Calculations on Ga on Hf's site next to interstitial H in HfZrO4 [Pc] (polar orthorhombic phase, Hf and Zr in alternate (001) planes, charge +1, spin 1/2, about C1 symmetry, nucleus: Hf with 7 O at 2.02 to 2.23 Å, 2.02 Å from the atom with the most spin) with DD-PBE0 on HSE06 geometries (remark: a lower, rearranged state exists) yield a spin-up minus spin-down electron count in the atom's Voronoi cell of -0.017 electrons.

With DFT-HSE06, we obtain for Ti on Al's site in Al4Sb3As [P-43m] (an ordered alloy, with the pure elements as reservoirs) (remark: a hybrid suits this metal reservoir poorly; not checked against measurements) a defect formation enthalpy with the Fermi energy at midgap of 0.66 eV, an equilibrium charge state for a mid-gap Fermi level of 0.00 e, a formation energy in the +1 charge state with the Fermi level at the valence band maximum of 0.51 eV, a formation energy in the 0 charge state with the Fermi level at the valence band maximum of 0.66 eV and a formation energy in the -1 charge state with the Fermi level at the valence band maximum of 1.70 eV.

Calculations on a surface Si atom (bonded to 3 N, and to F of the adsorbate; 0.4 Å above the adsorbate-free surface's top heavy atom; one of 2 alike) beside reacted WF6 (split into F4W (on N) and 2 × F (on Si)) on clean (101̄0) surface of β-Si₃N₄ (adsorbed at an areal density of 0.76/nm²) with HSE06 ΔSCF on r2SCAN+rVV10 geometries (remark: its lab check passed, but had no case like this; other products may be lower) yield a Si 2p3/2 binding energy (referenced to the vacuum level of the adsorbate-free surface, calibrated to one measured line) of 108.52 eV and a Si 2p3/2 relative binding energy (substrate line set to zero) of 1.09 eV.

With PBEsol on HSE06 geometries, we obtain for the Hf-vacancy pair (Hf_Al–V_N) in wurtzite AlN (charge +1, spin 1/2, about Cs symmetry, nucleus: Al with 4 N at 1.87 to 1.90 Å, 5.34 Å from the atom with the most spin, mean of 2 alike) (remark: rough, as it's sensitive to the k-mesh; the isotropic part lacks core polarization) a ²⁷Al isotropic hyperfine coupling constant of 11.8 MHz and a b(²⁷Al) = (A_∥ − A_iso)/2 of 1.65 MHz.

With r2SCAN+rVV10, we obtain for the etch step *Ga + *AsH2 + HCl(g) → *Ga-Cl + AsH3(g) (HCl turning AsH2 into AsH3; once the site has reacted with 2 HCl) on pristine GaAs(110) (1.35 nm² surface cell) (remark: its k-points omit Γ, so the gap may be too wide) an E_LUMO of the reacted slab (E_vac = 0, any gas product removed) of -4.72 eV.

Calculations on CH₄ on unpassivated, bare Cu(110) (intact molecule, surface coverage 0.93 nm^-2) with r2SCAN+rVV10 yield a length of the shortest adsorbate-to-surface C-Cu bond of 2.78 Å and a largest Δd(C-H) on adsorption of 0.008 Å.

Calculations on SiHCl2 adsorbed on Si-terminated tetragonal WSi2(112) precovered with 6.4 Br per nm² (1.24 nm² cell) with optB88-vdW//rev-vdW-DF2 (remark: the same calculation in rev-vdW-DF2 missed its lab check on clean surfaces; the surface itself rearranges; the layer rearranges into a higher form than its reference, and a lower one may exist; an adsorbed state may be short-lived; the layer has a lower arrangement that the search missed) yield a weakening of adsorption relative to the clean surface (positive if weaker) of 1.13 eV.

Calculations on the etch step (*Ge)SiH2F + HF(g) + H2O(g) → *GeH + H2O(g) + SiH2F2(g) (HF breaking the last Si-Ge back bond, with H2O as the proton's relay) on H/Ge(111) at a coverage of one H on every top-layer Ge atom (1.25 nm² surface cell) with HSE06-D3(BJ)//r2SCAN+rVV10 (remark: its k-points omit Γ, so the gap may be too wide) yield a computed E_g of the thin slab before reaction, surface states included of 1.82 eV, an E_HOMO − E_vac of the slab before reaction of -4.96 eV, a vacuum-aligned LUMO level of the starting slab of -3.14 eV, a computed thin-slab E_gap incl. surface states after reaction and desorption of any volatile product of 1.82 eV, a position of the slab's highest occupied electronic level after the step and loss of any gaseous product (vacuum level set to zero) of -4.88 eV and an E_LUMO of the reacted slab (E_vac = 0, any gas product removed) of -3.06 eV.

Calculations on Ge on Si's site next to O on C's site in 4H-SiC [P63mc] (4H polytype, charge +1, spin 1/2, on the hexagonal site of C and the quasi-cubic site of Si, about Cs symmetry, nucleus: C with 3 Si at 1.87 to 1.88 Å and 1 Ge at 1.93 Å, 1.93 Å from the atom with the most spin, mean of 2 alike) with r2SCAN on HSE06 geometries yield a spin-up minus spin-down electron count in the atom's Voronoi cell of 0.040 electrons.

With r2SCAN on HSE06 geometries, we obtain for Ca on Hf's site next to N on O's site in monoclinic HfO2 [P21/c] (charge -2, spin 1/2, on the O site with 4 Hf at a mean 2.20 Å, about C1 symmetry, nucleus: O with 2 Hf at 1.96 to 2.04 Å and 1 Ca at 2.21 Å, 2.69 Å from the atom with the most spin) (remark: in a test radical the isotropic part was over 25% off the all-electron value) a ¹⁷O Fermi contact term of -11.5 MHz and an anisotropic part b of the ¹⁷O hyperfine interaction (A∥ = a_iso + 2b) of -5.07 MHz.

Calculations on Te on Si's site next to interstitial C in diamond cubic Si [Fd-3m] (net spin 0 μB at charge +2 and 1 μB at charge +1) with DFT-r2SCAN (remark: such values missed their lab check) yield a structural relaxation energy of the q = +2 state from the atomic positions of the q = +1 state of 0.53 eV, a Huang–Rhys factor in charge state +2, starting from the geometry of charge state +1 of 18, an effective vibrational energy ħΩ of the charge +2 state along the +2/+1 configuration coordinate of 30 meV, a structural relaxation energy of the q = +1 state from the atomic positions of the q = +2 state of 0.28 eV, a Huang–Rhys factor in charge state +1, starting from the geometry of charge state +2 of 10 and an effective vibrational energy ħΩ of the charge +1 state along the +2/+1 configuration coordinate of 28 meV.

With DFT-PBEsol, we obtain for polar orthorhombic HfO₂ (space group 29) with cation-site Be at 3.12% and compensating O vacancies on 1.56% of the O sublattice ((001)-oriented film at -2% epitaxial strain, biaxial, one Hf₃₁BeO₆₃ special quasirandom structure, uniform switching through the Pbcm phase, oxygen ions passing through the cation planes) (remark: the same calculation in r2SCAN+rVV10 missed its lab check; real films switch at far lower fields) a forward intrinsic coercive field (maximum-slope estimate from the switching path) of 21.0 MV/cm and an intrinsic E_c from the steepest slope of the path (backward) of 19.3 MV/cm.

With DD-r2SCAN, we obtain for a Be vacancy (V_Be) in bromellite (BeO) (net magnetization 1 μB (q = -1), 0 μB (q = -2)) (remark: such values missed their lab check) an E_em^vert (e⁻ capture, initial q = -1) of 6.59 eV, a vertical excitation energy from the defect level to the CBM, initial charge state -2 of 9.53 eV, an E_em^vert (h⁺ capture, initial q = -2) of 2.19 eV and a Franck-Condon photoionization energy for hole release from charge -1 of 5.13 eV.

Calculations on a Ga atom (neighbours O at 1.84, 1.85, 1.86 and 1.98 Å; nearest metal In at 2.99 Å; 2.72 Å from the defect) at interstitial H (charge +1; as a hydroxyl; nearest metals In at 2.6 Å, In at 2.7 Å, Ga at 2.7 Å, In at 2.8 Å and In at 3.0 Å) in amorphous In-Ga-Zn oxide (In:Ga:Zn = 2:1:2) with HSE06 on r2SCAN geometries (remark: such values missed their lab check; a learned potential made the glass) yield a ⁷¹Ga quadrupole coupling C_Q (eQV_zz/h) of 33.8 MHz and a quadrupole asymmetry parameter η of 0.25.

Calculations on I trapped at a vacancy of N in TiAlN2 [I41/amd] with PBEsol on rescaled r2SCAN geometries (remark: not checked against measurements; the small cell strains the interstitial, raising its energy; the small cell strains the trapped impurity, raising its energy) yield a log10 of the vacancy concentration per host atom required to trap 50% of the I at 100 °C of -75.1, a log10 of the vacancy concentration per host atom required to trap 50% of the I at 400 °C of -41.4 and a log10 of the vacancy concentration per host atom required to trap 50% of the I at 800 °C of -25.8.

Calculations on an O atom (bonded to 1 In, 1 Ga and 1 Zn; to 1 In, 1 Ga and 2 Zn without the defect; 3.27 Å from the defect) at an O vacancy holding one H (charge +1; as H on metal; the missing O was bonded to 1 In, 1 Ga and 2 Zn; nearest metals Ga at 1.8 Å, Zn at 2.2 Å, In at 2.5 Å, Zn at 2.9 Å and Ga at 3.2 Å) in amorphous In-Ga-Zn oxide (In:Ga:Zn = 1:1:2) with DFT-r2SCAN (remark: not checked against measurements; a learned potential made the glass; without the cell's charged background, about 0.2 eV higher per unit of positive charge; with the core hole its sign may differ) yield a ΔE_B(O 1s, initial state) with respect to the pristine-film O average of -0.20 eV and a defect-induced initial-state shift in the O 1s binding energy of the same atom of -0.38 eV.

Calculations on an interstitial Ta atom (Taᵢ) in Bi₃SbTe₆ [R3̄m] (alloy with an ordered atomic arrangement) with DD-RSH-CAM (remark: a charge may not be stable; a lower state may be missing; spin-orbit coupling matters here, and is left out; less sure for a partly filled d or f shell; this method missed its lab check) yield a (+3/+2) thermodynamic transition level above the valence band edge of 0.28 eV, a (+3/+2) thermodynamic transition level below the conduction band edge of 0.28 eV, a (+2/+1) thermodynamic transition level above the valence band edge of 0.28 eV and a (+2/+1) thermodynamic transition level below the conduction band edge of 0.28 eV.

With RPBE//rev-vdW-DF2, we obtain for Ru(dmbd)(CO)3 adsorbed on Al-terminated RuAl(100) precovered with 6.2 CH3 per nm² (1.61 nm² cell, dmbd: 2,3-dimethylbutadiene) (remark: the same calculation in rev-vdW-DF2 missed its lab check on clean surfaces; it binds differently on the clean surface) a weakening of adsorption relative to the clean surface (positive if weaker) of 0.28 eV.

Calculations on Co(tmeda)Cl2 adsorbed on Si-terminated CoSi2(111) precovered with 6.1 I per nm² (1.49 nm² cell, tmeda: tetramethylethylenediamine) with optB88-vdW//rev-vdW-DF2 (remark: the same calculation in rev-vdW-DF2 missed its lab check on clean surfaces; an adsorbed state may be short-lived; the clean surface was searched harder than the layer; it binds differently on the clean surface) yield a weakening of adsorption relative to the clean surface (positive if weaker) of 1.79 eV.

With CCSD(T)//ωB97X-D3(BJ), we obtain for the gas-phase ion-pair formation e⁻ + TeCl(NEt2) → TeCl⁻ + NEt2⁺ (rearranged) + e⁻ (remark: not checked against measurements) a thermodynamic energy threshold E_thr at 0 K of 4.82 eV.

Calculations on a vacancy of Ge next to a vacancy of O in alpha-quartz GeO2 [P3121] (charge +1, spin 1/2, about C1 symmetry, nucleus: O with 2 Ge at 1.74 to 1.75 Å, 2.87 Å from the atom with the most spin) with DFT-HSE06 yield a site-projected net spin of p character (PAW sphere) of 0.011 electrons.

With BEEF-vdW on rev-vdW-DF2 geometries, we obtain for an ordered monolayer of the phosphonic acid C2H7O3P (R-PO(OH)2 → RPO3H* + H*, R = ethyl, H* on a surface anion) on clean wz-ZnO(101̄0) surface (remark: not checked against measurements; a small difference, which magnifies errors; at one density or more, a proton has passed between the heads, so the equation gives their average form) a reaction energy ΔE_r per molecule inserted into the monolayer (from 2.98 to 3.98 molecules/nm², negative if downhill) of -1.3 eV.

With harmonic transition-state theory on rev-vdW-DF2, we obtain for the reaction SiH3N(CH3)2* → SiH2N(CH3)2* + H* on Si-terminated tetragonal MoSi2(112) precovered with 1.8 C6H6 per nm² (1.65 nm² cell) (remark: this method missed its lab check on clean surfaces' barriers; an adsorbed state may be short-lived; the barrier may be too high, as the path starts above the reactants' lowest state; may be too fast, as any rise to the separated fragments isn't counted) a log10 k_fwd (s⁻¹) at 200 °C of 7.3, a log10 k_fwd (s⁻¹) at 300 °C of 8.4 and a log10 k_fwd (s⁻¹) at 400 °C of 9.2.

Calculations on an In atom (bonded to 5 O; to 6 O without the defect; 2.33 Å from the defect) at an O vacancy holding one H (charge -1; as H on metal; the missing O was bonded to 3 In and 1 Ga; nearest metals Ga at 1.6 Å, In at 1.8 Å, In at 2.3 Å, In at 2.7 Å and In at 3.4 Å) in amorphous multicomponent oxide with In, Ga and Zn cations in a mole ratio of 3:1:1 with HSE06 on r2SCAN geometries (remark: such values missed their lab check, which had only other elements; a learned potential made the glass; metals trap two of the electrons, and in HSE06 such forms are almost never as stable as charge +1) yield a C_Q (e²qQ/h) of ¹¹⁵In of -137 MHz.

Calculations on an O atom (bonded to 2 In and 2 Zn; to 2 In and 1 Zn without the defect; 2.69 Å from the defect) at an O vacancy holding two H (charge +2; as one H on metal and a hydroxyl; the missing O was bonded to 3 In and 1 Zn; nearest metals Zn at 1.7 Å, In at 2.0 Å, In at 2.6 Å, In at 3.0 Å and In at 3.6 Å) in amorphous indium-zinc oxide (1:3 In:Zn) with DFT-r2SCAN (remark: such values missed their lab check; a learned potential made the glass; the sign means little, as η is near 1) yield a C_Q (e²qQ/h) of ¹⁷O of 2.43 MHz and a quadrupole asymmetry parameter η of 0.90.

With ωB97M-V//r2SCAN+rVV10, we obtain for the ligand transfer Cl* + Sn(acac)2 → acac* + SnCl(acac), which hands acac to a top Zn atom (originally bonded to 4 Cl) on δ-ZnCl2(100) (1.82 nm² cell) (remark: not checked against measurements) an adsorption energy before reaction (negative if bound) of -0.77 eV, an energy of the adsorbed product state with respect to the separated reactants of 0.30 eV and a ΔE_rxn (separated reactants → separated products, lowest-energy surface configuration found) of -0.18 eV.

With HSE06 on r2SCAN geometries, we obtain for a Ga atom (bonded to 4 O; 2.88 Å from the defect) at interstitial H (charge -1; as H on metal; nearest metals Ga at 1.6 Å, Ga at 2.7 Å, Ga at 2.9 Å, Zn at 3.2 Å and Zn at 3.4 Å) in amorphous In-Ga-Zn oxide (In:Ga:Zn = 1:2:1) (remark: such values missed their lab check; a learned potential made the glass; usually not the lowest form at this charge) a ⁷¹Ga quadrupole coupling C_Q (eQV_zz/h) of 19.3 MHz.

Calculations on the surface step BHOC(CF₃)(CHC(CF₃)(O))* → BOC(CF₃)(CHC(CF₃)(O))* + H* on the Ir(100) surface with harmonic transition-state theory on r2SCAN+rVV10//rev-vdW-DF2 (remark: the same calculation in rev-vdW-DF2 missed its lab check on barriers; the saddle is mainly another motion than the bond's breaking) yield a log10 k_fwd (s⁻¹) at 200 °C of 12.2, a log10 k_fwd (s⁻¹) at 300 °C of 12.3, a log10 k_fwd (s⁻¹) at 400 °C of 12.3 and a log10 of the reverse rate constant in s⁻¹ at 300 °C, per site at unit coverages of 2.6.

Calculations on the gas-phase oxidative addition Rh(CH2CHCH2)(CO)2 + H2S → RhH(CH2CHCH2)(SH)(CO)2 with transition-state theory with Eckart tunneling on r2SCAN-D4//ωB97X-D3(BJ) (remark: the same calculation in ωB97M-V missed its lab check on rates; may be far slower at low pressure) yield a log10 of the bimolecular rate constant in cm³/(molecule·s) at 100 °C (high-pressure limit) of -20.7, a log10 of the bimolecular rate constant in cm³/(molecule·s) at 200 °C (high-pressure limit) of -19.2, a log10 of the bimolecular rate constant in cm³/(molecule·s) at 300 °C (high-pressure limit) of -18.2 and a log10 of the bimolecular rate constant in cm³/(molecule·s) at 400 °C (high-pressure limit) of -17.4.

Calculations on the band of the Al-C stretch of CH3 bonded to Al (mixed with the rock of CH3 bonded to Al; one mode per cell) at the reacting site after the step AlMe3 → AlMe2* + Me* on Ru(0001) surface with a (2×2) overlayer of O in hcp hollows at 0.25 ML coverage (cell area 1.0 nm²) with r2SCAN+rVV10 (remark: not checked against measurements; the product may have lower forms) yield an infrared intensity per cell for polarization perpendicular to the surface of 8.1 km/mol.

With r2SCAN+rVV10//rev-vdW-DF2, we obtain for the reaction SiCH3* + H* → CH4* + Si* on Pt(111) (remark: the same calculation in rev-vdW-DF2 missed its lab check) an E_a relative to separately adsorbed reactants of 2.32 eV.

Calculations on N diffusion along the Σ19 (116)[1-10] symmetric tilt grain boundary in bcc Mo with RPBE (remark: the same calculation in r2SCAN missed its lab check) yield an interstitial N E_m ∥ [11̄0] of 0.75 eV and an interstitial N E_m ∥ [331̄] of 2.28 eV.